O3-lithium iron dioxide | r2SCAN+U | magnetic moment: 0.00 μ_B/atom
Fe2Mn4Sb3 [P-4m2] | r²SCAN | magnetic moment: 0.00 μ_B/atom
MnMgB4 [Cmmm] | r²SCAN | magnetic moment: 0.00 μ_B/atom
AuNiSe2 [R-3m] | r²SCAN | magnetic moment: 0.00 μ_B/atom
TcCs4SiS6 [P1] | r2SCAN+rVV10 | magnetic moment: 0.00 μ_B/atom
CrMg14Sb [P-6m2] | r²SCAN | magnetic moment: 0.00 μ_B/atom
In5Rh2Ti4 [P2/m] | r²SCAN | magnetic moment: 0.00 μ_B/atom
Nb2MnRu3 [P63/mmc] | r²SCAN | magnetic moment: 0.00 μ_B/atom